Q: What does DFT-HSE06 give for the (001) surface of tetragonal Ti2Sn in I4/mmm (film thickness 9.0 Å)?
A: The electronic density of states near the Fermi level (within about 0.2 eV) is 0.686 states/eV per atom.

Q: What does DFT (LDA) give for tetragonal V2Sn in I4/mmm?
A: The electronic density of states near the Fermi level (within about 0.2 eV) is 0.704 states/eV per atom and the avg. Fermi velocity vF is 3.135 10⁵ m/s.

Task: estimate the DFT (LDA) result for tetragonal CaHf4Zn5 in P4/mmm.
Answer: electronic density of states near the Fermi level (within about 0.2 eV) 0.456 states/eV per atom

Q: What does r2SCAN+rVV10 give for the (11-20) surface of trigonal RhAuSn2 in P-3m1 (film thickness 10.4 Å)?
A: The electronic density of states near the Fermi level (within about 0.2 eV) is 0.457 states/eV per atom.

Q: What does DFT-PBEsol give for tetragonal IrB in P4/nmm?
A: The electronic density of states near the Fermi level (within about 0.2 eV) is 0.326 states/eV per atom and the avg. Fermi velocity vF is 5.270 10⁵ m/s.

Task: estimate the DFT-r2SCAN result for tetragonal Ag3Te in I4/mmm.
Answer: electronic density of states near the Fermi level (within about 0.2 eV) 0.142 states/eV per atom

Q: What does DFT-r2SCAN give for the (110) surface of Fe4Co3PtNi2 in P4mm (6.0 Å film)?
A: The electronic density of states near the Fermi level (within about 0.2 eV) is 0.512 states/eV per atom and the largest local spin magnetic moment μ_spin is 3.236 μB.

Q: What does r2SCAN+SOC give for orthorhombic Sc3Ir2Cu in Cmmm?
A: The electronic density of states near the Fermi level (within about 0.2 eV) is 0.507 states/eV per atom.

Q: What does DFT-PBEsol give for the (100) surface of layered perovskite Sr2RuO4 in I4/mmm (film thickness 3.8 Å)?
A: The electronic density of states near the Fermi level (within about 0.2 eV) is 0.698 states/eV per atom.

Task: estimate the DFT-HSE06 result for the (11-20) surface of VSnO2 in R-3m (4.6 Å film).
Answer: electronic density of states near the Fermi level (within about 0.2 eV) 0.151 states/eV per atom, spin polarisation of the electronic states near the Fermi level 57.63 % and largest local spin magnetic moment μ_spin 1.699 μB

Task: estimate the DFT-r2SCAN result for monoclinic Ir2NiGe4 in C2/m.
Answer: electronic density of states near the Fermi level (within about 0.2 eV) 0.321 states/eV per atom

Task: estimate the r2SCAN+SOC result for the (100) surface of LaIr2B2C in I4/mmm (5.8 Å film).
Answer: electronic density of states near the Fermi level (within about 0.2 eV) 0.425 states/eV per atom

Q: What does DFT-PBEsol give for Co4PdAl5 in P4/mmm?
A: The electronic density of states near the Fermi level (within about 0.2 eV) is 0.366 states/eV per atom, the isotropic shear modulus μ (Hill approximation) is 107.4 GPa, the E_Hill is 270.8 GPa, the C11 is 325.2 GPa, the C12 is 101.3 GPa and the C13 is 144.6 GPa.

Q: What does DFT-r2SCAN give for the (101) surface of Ba5AgZn4 in P4/mmm (11.8 Å film)?
A: The electronic density of states near the Fermi level (within about 0.2 eV) is 0.844 states/eV per atom.

Q: What does DFT-HSE06 give for the (110) surface of tetragonal Ta3TiVC5 in I4mm (film thickness 4.4 Å)?
A: The electronic density of states near the Fermi level (within about 0.2 eV) is 0.266 states/eV per atom.

Task: estimate the DFT-r2SCAN result for a (001) slab of Ba3Sr (t_film ≈ 14 Å, surface ∥ parent {110}_cubic, outermost Ba → Hg).
Answer: electronic density of states near the Fermi level (within about 0.2 eV) 1.214 states/eV per atom

Task: estimate the GAM result for the (10-11) surface of rhombohedral RuCo6 in R-3 (film thickness 8.3 Å).
Answer: electronic density of states near the Fermi level (within about 0.2 eV) 1.164 states/eV per atom, spin polarisation of the electronic states near the Fermi level -74.15 % and largest local spin magnetic moment μ_spin 2.036 μB

Task: estimate the DFT-r2SCAN result for a (100) slab of V2MoAu (approximately 9 Å thick, indexed in the ordered unit cell, with Cu on the outermost Au sites) (remark: doubtful).
Answer: electronic density of states near the Fermi level (within about 0.2 eV) 0.781 states/eV per atom, spin polarisation of the electronic states near the Fermi level 24.21 % and largest local spin magnetic moment μ_spin 2.223 μB

Task: estimate the DFT-r2SCAN result for tetragonal SrCuZnGe2 in P4/nmm (remark: doubtful).
Answer: electronic density of states near the Fermi level (within about 0.2 eV) 0.290 states/eV per atom

Q: What does r2SCAN+rVV10 give for monoclinic Fe3Pt4Ni2 in C2/m?
A: The electronic density of states near the Fermi level (within about 0.2 eV) is 0.600 states/eV per atom, the spin polarisation of the electronic states near the Fermi level is -56.88 % and the largest local spin magnetic moment μ_spin is 3.385 μB.

Q: What does r2SCAN+SOC give for the (100) surface of Zr2TaSi2 in P4/mbm (10.2 Å film)?
A: The electronic density of states near the Fermi level (within about 0.2 eV) is 0.803 states/eV per atom.

Q: What does DFT-HSE06 give for the (110) surface of HfTiMoCu in P4mm (9.1 Å film)?
A: The electronic density of states near the Fermi level (within about 0.2 eV) is 0.673 states/eV per atom.

Task: estimate the DFT-r2SCAN result for the (110) surface of AgCu2GaS4 in Pmn21 (9.7 Å film).
Answer: electronic density of states near the Fermi level (within about 0.2 eV) 0.674 states/eV per atom

Task: estimate the DFT-HSE06 result for the (100) surface of La5RuSe4 in I4/m (9.5 Å film).
Answer: electronic density of states near the Fermi level (within about 0.2 eV) 0.426 states/eV per atom

Q: What does DFT-PBEsol give for the (11-20) surface of MgSc2O in R3m (9.6 Å film)?
A: The electronic density of states near the Fermi level (within about 0.2 eV) is 0.944 states/eV per atom.

Q: What does r2SCAN+D3(BJ) give for the (010) surface of Sr6GeN2 in C2/m (10.5 Å film)?
A: The electronic density of states near the Fermi level (within about 0.2 eV) is 0.492 states/eV per atom.

Task: estimate the BLYP result for the (110) surface of Co8Al in I4/mmm (10.5 Å film).
Answer: electronic density of states near the Fermi level (within about 0.2 eV) 1.279 states/eV per atom, spin polarisation of the electronic states near the Fermi level -70.16 % and largest local spin magnetic moment μ_spin 1.698 μB

Q: What does DFT-r2SCAN give for the (10-10) surface of La3Sb2S in P-3m1 (7.7 Å film)?
A: The electronic density of states near the Fermi level (within about 0.2 eV) is 0.620 states/eV per atom.

Q: What does DFT-r2SCAN give for monoclinic Pt3Au2Cu4 in C2/m?
A: The electronic density of states near the Fermi level (within about 0.2 eV) is 0.373 states/eV per atom.

Task: estimate the DFT-r2SCAN result for the (110) surface of orthorhombic Y3RhPd2InSn2 in Amm2 (film thickness 3.6 Å) (remark: doubtful).
Answer: electronic density of states near the Fermi level (within about 0.2 eV) 0.708 states/eV per atom

Task: estimate the r2SCAN+SOC result for the (001) surface of tetragonal Ta4In in I4/m (film thickness 5.2 Å) (remark: doubtful).
Answer: electronic density of states near the Fermi level (within about 0.2 eV) 1.016 states/eV per atom

Task: estimate the PBEsol+SOC result for orthorhombic MnAl2Ge in Cmcm.
Answer: electronic density of states near the Fermi level (within about 0.2 eV) 0.468 states/eV per atom, largest local spin magnetic moment μ_spin 0.427 μB and magnitude of the largest atomic orbital magnetic moment 0.010 μB